When a free-standing (001) film of 6 cation layers cut from polar orthorhombic (Pca21) HfO2 (polar axis c, with 3 H2O taken up on each face per 26 Å² cell, faces named by its polarization as cut) is calculated with r²SCAN+rVV10 (remark: not checked against measurements; the film left that phase as it relaxed, and what it became depends on the search), the excess energy per surface area (mean of both faces, relative to the crystal and free H2O at 0 K) is -0.519 J/m² and the energy relative to the bulk monoclinic (P21/c) phase and free H2O at 0 K is -96.6 meV per cation.
When a freestanding (011)-oriented Hf0.5Zr0.5O2 thin film 8 cation layers thick, cut from the ferroelectric orthorhombic Pca2_1 phase (polar axis c, Hf and Zr in alternate planes, with 1 × (O added as a peroxide) on each face per 37 Å² cell, faces named by its polarization as cut) is calculated with LDA on r²SCAN+rVV10 geometries (remark: not checked against measurements; the film left that phase as it relaxed, and what it became depends on the search), the excess energy per surface area (mean of both faces, relative to the crystal and free O2 at 0 K) is 1.387 J/m², the energy relative to the bulk monoclinic (P21/c) phase and free O2 at 0 K is 449.0 meV per cation and the vacuum level at the polarization's positive face minus that at its negative face is 0.01 eV.